Computed values

* an isolated pair of neutral F and Ne atoms, lowest electronic state found, relative to the separate atoms: scalar-relativistic PBE0 (remark: not checked against measurements) E_int at R = 0.3 Å 959.9 eV, E_int at R = 0.35 Å 663.0 eV, E_int at R = 0.4 Å 466.5 eV, E_int at R = 0.45 Å 332.1 eV, E_int at R = 0.5 Å 239.2 eV, E_int at R = 0.6 Å 129.0 eV
* PbTiO₃ perovskite, epitaxial (001) film, -2% in-plane biaxial strain, P4mm symmetry, axes a_pc ≤ b_pc: DFT (PBEsol) (remark: the same calculation in PBEsol on the r2SCAN+rVV10 structure missed its lab check) optical relative permittivity parallel to a 7.45, optical dielectric constant along the b axis 7.45, ε_∞ along c 6.92
* bare NiSi(010), in the setting Pnma, whose b is the shortest axis, surface Si atom (bonded to 4 Ni and Si, and to Ru of the adsorbate; 0.1 Å above the adsorbate-free surface's top heavy atom) beside reacted RuCp2 (rearranged), coverage 0.89 per nm²: r2SCAN+rVV10 (remark: the thin slab distorts; the surface is metastable, as it has a lower form; other products may be lower) smallest bond length d(Si–Ni) 2.28 angstrom, largest bonded Si–Ni distance 2.43 angstrom, internuclear distance of the silicon-silicon bond 2.54 angstrom, bond length between surface Si and adsorbate Ru 2.79 angstrom
* the Ti vacancy on Al-terminated D022 Al3Ti(110), ideal cut, lowest-energy termination: RPBE (remark: not checked against measurements; its lowest form is Al vacancy plus Al on Ti's site; uses lower magnetic states in which it wasn't relaxed) effective formation energy at 300 °C relative to the stoichiometric bulk crystal 1.56 eV
* Chevrel phase LiMo₆Se₈ [R3̄], cell and coordinates from the r²SCAN meta-GGA: HSE06 hybrid DFT average Fermi velocity 2.14 ×10⁵ m/s
* ferroelectric lithium metatantalate, B replacing O: DD-RSH-CAM (3+/-) transition level above the valence band 5.43 eV, (3+/-) transition level below the conduction band 1.19 eV, (-/3-) transition level above the valence band 5.47 eV, (-/3-) transition level below the conduction band 1.15 eV
* gaseous Ni(EtCp)2, name: bis(ethylcyclopentadienyl)nickel: ωB97X-D3(BJ) zero-point vibrational energy (ZPVE) 7.683 eV
* niobium(III) nitride (NbN) [P6̄m2], Al diffusion via vacancies, N-substitutional, in a pair with V_N, rich limits at Δμ_i = 0 or zero vacancy formation energy, whichever is reached first, without other compounds: RPBE on r2SCAN geometries (remark: the same calculation in r2SCAN missed its lab check; an upper bound; diffusion in real samples may be far faster) diffusion activation energy at the equilibrium vacancy concentration under Nb-rich conditions 4.36 eV, diffusion activation energy at the equilibrium vacancy concentration under N-rich conditions 6.27 eV
* tungsten silicide (WSi₂) [I4/mmm], C11b-type, sheared along [100] on the (013) plane, remaining stresses relaxed to zero: DFT (PBEsol) (remark: the same calculation in r2SCAN missed its lab check) ideal shear strength (first maximum of the true stress) 29.0 GPa
* Si(100)-(2×1), with one H on each dimer atom, Hf atom (bonded to 4 Cl and H) of intact adsorbed HfCl4, coverage 0.85 per nm²: HSE06 ΔSCF on r2SCAN+rVV10 geometries (remark: its lab check passed, but had no case like this; its calibration, in a metal, may not carry over; less sure, as electrons probably drifted into a level that the hole pulls down; less sure for a transition metal in a compound) Hf 4f7/2 core-level binding energy (CLBE, from the surface's pre-adsorption vacuum level, aligned to one measured peak) 22.47 eV
* Si on Hf's site near the interface of HfO2 on Si(001), 4.1 Å into the amorphous HfO2 from interface 2, the lower (001) face of Si against HfO2, at a site bonded to 7 O, Fermi level at the VBM of Si, against Si and hcp Hf: HSE06 hybrid DFT (remark: one site in one model; not converged with the cell's size; a hybrid's energy for a metal is a doubtful reference; not checked against measurements) formation energy (q = 0) 3.39 eV
* extra lithium atom in fluorosilicate glass (SiOF) with F content of 7%, charge state +1, averaged over the lowest-energy site in each cell: r2SCAN meta-GGA (remark: this method missed its lab check; the glass is a bond-switching model) nearest-neighbor distance of Li 1.94 angstrom
* SnF4(001), reaction Sn* + 4 F* + H2(g) → Sn vacancy + SnHF3(g) + HF(g) at a top Sn atom (originally bonded to 6 F), 1.65 nm² cell: ωB97M-V//r2SCAN+rVV10 (remark: r2SCAN+rVV10 missed its lab check on which materials etch) ΔE_overall per atom removed 4.29 eV
* Cr3Si-type Mo₃Al, cell and coordinates from the r²SCAN meta-GGA: r2SCAN + SOC G/A (ballistic) across (001) 0.561 ×10¹⁵ S/m², G/A (ballistic) across (110) 0.491 ×10¹⁵ S/m², G/A (ballistic) across (111) 0.502 ×10¹⁵ S/m²
* amorphous HfO2 between TiN(001) electrodes with 5.2 more O per nm², Hf atom (bonded to 5 O at 2.00 to 2.14 Å and 1 F at 2.06 Å; bonded to the added F; 3.1 Å into the amorphous HfO2 from the electrode's outer plane) at interstitial F (2.5 Å into the amorphous HfO2 from the electrode's outer plane) in a stack: r2SCAN meta-GGA (remark: one small model of the interface; the stack has a lower, rebuilt form; includes a wider rearrangement of the stack; atoms move off their sites) ground-state atoms-in-molecules (AIM) charge on Hf 2.72 e, number of extra electrons on the core-ionised atom in bands within approximately 1 eV of the Fermi level 0.12
* Ta [Im-3m], free-standing 0.7 nm thick (110) film, 3 atomic layers, with 6.5 Cl atoms/nm² adsorbed in an ordered layer on the top face: RPBE on rescaled r2SCAN geometries (remark: not checked against measurements) E_ads per Cl atom (vs. ½ Cl₂, negative = exothermic, ZPE excluded) -2.86 eV
* amorphous In-Ga-Zn oxide (In:Ga:Zn = 10:1:1), O atom (bonded to 2 In and 1 Ga; 1.91 Å from the defect) at interstitial H (charge +1; as a hydroxyl; nearest metals In at 2.5 Å, In at 2.7 Å, Ga at 2.7 Å, In at 2.8 Å and In at 2.9 Å): r2SCAN meta-GGA (remark: not checked against measurements; a learned potential made the glass; includes a lasting rearrangement of the glass; without the cell's charged background, about 0.2 eV higher per unit of positive charge; with the core hole its sign may differ) initial-state ΔBE(O 1s) vs. the O mean in the defect-free film 0.54 eV, change in the atom's initial-state O 1s binding energy on introducing the defect 0.39 eV
* magnesium-doped HfO₂ in the polar Pca2_1 phase, Mg on 3.12% of cation sites with compensating V_O on 1.56% of O sites, Hf₃₁MgO₆₃ SQS supercell, one configuration, matched to the polar phase's (001) plane at +1% biaxial strain, own lowest-energy orientation: r2SCAN+rVV10 CN_eff(Mg) 5.4, average length of bonds to Mg 2.105 angstrom, CN_eff(Hf) 6.7, average length of bonds to Hf 2.131 angstrom, CN_eff(O) 3.4, average length of bonds to O 2.130 angstrom
* reaction H₃PO₄ + SiH(OSiH₃)₃ → P(O)(OH)₂(OSiH(OSiH₃)₂) + SiH₃(OH) in aqueous solution, undissociated species, c = 1 mol/L, pure H2O as implicit solvent only: ωB97M-V/C-PCM//B3LYP-D4 (remark: checked against only a few measurements) reaction free energy at 25 °C 16.7 kJ mol⁻¹
* OH-terminated amorphous SiO₂ (4.1 OH nm⁻²), full inhibitor layer of hexanethiol (bound by HexSH + OH* → C6H13S* + H2O), 1.45 nm² slab cell, inhibitor loading 3.4 molecules/nm²: r2SCAN+rVV10 (remark: one patch of a glass that a learned potential made; the full layer is unfavourable at 200 °C and 100 Pa; the slab has a lower form; this layer may not form) energy of the highest occupied electronic state of the slab with respect to the vacuum level -5.30 eV, E_LUMO of the slab relative to E_vac -1.08 eV
* 4H-SiC [P63mc], As on Si's site next to a vacancy of C, on the hexagonal site of Si and the quasi-cubic site of C, net spin 1 μB at charge 0 and 0 μB at charge -1: r2SCAN meta-GGA (remark: such values missed their lab check) free-to-bound emission linewidth at 0 K (hole capture in charge state -1) 0.34 eV
* hafnium zirconate (HfZrO₄) [Pc], complex formed by C replacing O and C replacing O, polar orthorhombic phase, Hf and Zr in alternate (001) planes, charge +2, at a 3-fold site of O, C1 symmetry, atom: the other of the defect's two C, with 1 C, 2 Hf and 1 Zr as neighbours: r2SCAN meta-GGA highest single-atom vibrational wavenumber with all other atoms frozen 1357 1/cm, ν̃_E (intermediate-stiffness axis, all other atoms fixed) 527 1/cm, lowest vibrational wavenumber from the single-atom partial Hessian (all other atoms frozen) 309 1/cm
* R-stacked bilayer H-MoTe₂ in the AbA BcB configuration, P_⊥ = 4 GPa, sites bottom → top, anions uppercase: HSE06-D3(BJ) on r2SCAN+rVV10 geometries (remark: not checked against measurements) dipole potential step (upper vacuum relative to lower vacuum) -105.9 mV
* PH₃ adsorbed on clean cubic TaN(100) (distorted), not dissociated, surface concentration 0.65E14 cm-2: RPA@PBEsol//r2SCAN+rVV10 (remark: not checked against measurements; the program warned about an electronic state; the thin slab distorts; the surface is metastable, as it has a lower form) ΔE_ads (negative means binding) -0.85 eV
* molybdenum (Mo) [Im3̄m], compressed along the [100] axis, cell otherwise free to relax: RPBE true compressive stress at 0.8% compression 2.99 GPa, true compressive stress at 2% compression 7.81 GPa, true compressive stress at 4% compression 16.2 GPa, true compressive stress at 6% compression 24.8 GPa, true compressive stress at 8% compression 32.4 GPa, true compressive stress at 10% compression 36.4 GPa
* clean TiN(100), reaction [C5H9O2]* + MoO2Cl2 → Cl* + [C5H9O2]MoO2Cl* at a full inhibitor layer of pivalic acid (bound by tBuCOOH → C5H9O2* + ½ H2; 3.9 per nm²), in-plane cell area 1.78 nm², pressure of the gas 10 Pa: transition-state theory on rev-vdW-DF2//r2SCAN+rVV10 (remark: not checked against measurements; from a constrained structure, not a true saddle; its electronic state is in doubt; the reference layer relaxed to a lower form; with estimated vibrations) log10 of the reaction probability per impingement at T = 400 °C -30.3
* Si dangling bond with three Si back-bonds near the SiO₂/Si₀.₇₅Ge₀.₂₅(001) interface, the Si₀.₇₅Ge₀.₂₅ strained to Si, 0.8 Å into the Si0.75Ge0.25 from interface 2, total charge 0, reaction: Si• + H2O → Si-OH + H: RPBE (remark: one path at one site in one model; the bonds that change differ from those named; the released atom ends up bonded, not free; not checked against measurements) relative energy of the transition state (zero: separated neutral dangling bond and H₂O gas molecule) 1.32 eV, relative energy of the final state (zero: separated neutral dangling bond and H₂O gas molecule) 0.52 eV
* reaction [Cu(H₂O)₆]²⁺ + C₅H₇NO₄²⁻ ⇌ [Cu(C₅H₇NO₄)(H₂O)₃] + 3 H₂O in aqueous solution, ligand, in any protonation state: L-glutamate: r2SCAN-D4/SMD//B3LYP-D4 with no outer waters (remark: the same calculation in ωB97M-V/SMD missed its lab check; the method's mean absolute error on like measurements is 8.8 log units) log10 of the complex formation constant at 25 °C 26.1
* glassy InGaZnO₄, Ga atom (bonded to 5 O at 1.89 to 2.04 Å), quenched structure 6, no defects: HSE06 on r2SCAN geometries (remark: such values missed their lab check; a learned potential made the glass) C_Q (e²qQ/h) of ⁷¹Ga 11.5 MHz
* gas-phase reaction Hf(OMe)4(AsH3) → Hf(OMe)4 + AsH3: PBE0-D3(BJ) Hf-As bond length to the leaving ligand in the reactant 3.603 angstrom, total Wiberg-Mayer bond order to the leaving ligand 0.07, relaxed force constant of the bond that breaks 4 N/m, Σq_Bader over the atoms of the leaving ligand, reactant state 0.02 e, D_e (frozen fragment geometries) 19 kJ mol⁻¹
* dissociation of adsorbed CCCCC to adsorbed CCCC and C on the Al termination of γ-TiAl(110): harmonic transition-state theory on RPBE//rev-vdW-DF2 (remark: the saddle has no imaginary mode on a rigid slab) log10(k_1/s⁻¹), forward step, T = 200 °C -5.8, log10(k_1/s⁻¹), forward step, T = 300 °C -2.4, log10(k_1/s⁻¹), forward step, T = 400 °C -0.1, log10 of the reverse rate constant in s⁻¹ at 300 °C, per site at unit coverages 2.2
* gaseous Zr(NEtMe)⁺, triplet, rearranged, cation of: (ethylmethylamido)zirconium: ωB97X-D3(BJ) zero-point vibrational energy (ZPVE) 3.008 eV